Computed values

1. polar orthorhombic (Pca21) Hf0.5Zr0.5O2 with Sc on 6.25% of the cation sites and compensating vacancies on 1.56% of the O sites, (001) film at -3% biaxial strain, one quasi-random Hf15Zr15Sc2O63 cell: r²SCAN (remark: not checked against measurements) one third of the trace of the static dielectric tensor at fixed strain 21.4, film k value (static, out-of-plane, fixed strain) 24.2, mean optical dielectric constant 4.85, κ along the long axis a (static, fixed strain) 18.4, κ along b (static, fixed strain) 21.5, static k value along the polar c axis at fixed strain 24.2
2. rutile TiO₂ with 1 Ti replaced by Be and 1 oxygen vacancy in a supercell of 8 formula units, lowest in energy of the configurations sampled, zero-stress P1 structure, undistorted rutile axes a ≤ b, monodomain at 0 K with strain held fixed: LDA (remark: the same calculation in r2SCAN+rVV10 missed its lab check; the cell is polar, so this may be a frozen ferroelectric's response; undoped rutile TiO2 comes out much too soft) average static permittivity ⟨ε_s⟩ 47.1, zero-frequency relative permittivity along a 43.4, static dielectric constant along b 46.3, ε_c(0) 51.7
3. LaScO₃ perovskite, (001)-oriented film under +1% biaxial strain, space group P21/m, pseudocubic axes with a ≤ b, single domain, 0 K, constant strain: r2SCAN+rVV10 with PBEsol's Born charges and ε∞ (remark: not checked against measurements) average static permittivity ⟨ε_s⟩ 31.3, out-of-plane ε(0) 28.9, zero-frequency relative permittivity along a 32.4, static dielectric constant along b 32.7, ε_c(0) 28.8
4. monoclinic P21/c HfO₂ doped with 9.38% Ti on the cation sites, 0 GPa, Hf₂₉Ti₃O₆₄ quasirandom supercell, single configuration: GGA-PBEsol one third of the trace of the static dielectric tensor at fixed strain 19.9, lowest principal low-frequency permittivity at constant strain, electronic plus ionic 15.8, middle eigenvalue of the static dielectric tensor at fixed strain 20.6, maximum principal value of the clamped static dielectric tensor (constant strain) 23.1